α-Al2O3 [R-3c], interstitial Mo, charge +2, spin 1, about S6 symmetry, nucleus: O with 4 Al at 1.87 to 1.97 Å, 4.25 Å from the atom with the most spin, mean of 6 alike
functional: HSE06
¹⁷O HFC principal value Aii (lowest in magnitude): -0.24 MHz
¹⁷O HFC principal value Aii (second largest in magnitude): -0.29 MHz
oxygen-17 hyperfine interaction tensor eigenvalue farthest from zero: -0.95 MHz
core spin-polarisation contribution to A_iso(¹⁷O): 0.08 MHz

α-cristobalite SiO2(101) with 4.9 NH2 per nm², band of the rock of NH2 bonded to Hf and Si (one mode per cell) at the reacting site after the step N-H* + Hf(NEtMe)4 → N-Hf(NEtMe)3* + HNEtMe, 1.6 nm² cell
functional: PBEsol
remark: not checked against measurements; one of several forms of this termination; the product may have lower forms; less sure, as it couples to atoms that were held; rough, from few k-points
total in-plane IR intensity per cell (both components added): 16 km/mol

bare Ag(111) surface, ordered monolayer of the phosphonic acid C6H7O3P (R-PO(OH)2 → RPO3* + H2, R = phenyl), 3.97 molecules/nm², 2 per cell
functional: rev-vdW-DF2
remark: not checked against measurements
ΔE_rxn per molecule (vs uncoated surface + gas, negative if favourable): 0.00 eV
grafting energy per unit area from the vapour onto the ungrafted surface (negative = favourable): 0.0 eV/nm²
Φ_bare: 4.80 eV

m-zirconium oxide, Si_Zr, neutral charge state, relaxed off-site Si, defect density 1e20 cm^-3, orientation-averaged
functional: PBEsol (partly with r2SCAN force constants) + T-matrix and Boltzmann transport
remark: the same calculation in r2SCAN missed its lab check; the host's anharmonic force constants fit less well than usual
κ_lat(200 K): 11.8 W m-1 K-1
κ_lat(400 K): 6.62 W m-1 K-1
κ_lat(600 K): 4.82 W m-1 K-1